r2SCAN+rVV10 gives C14GeSn (P-4m2) (at 16 GPa) a computed E_g of 1.79 eV.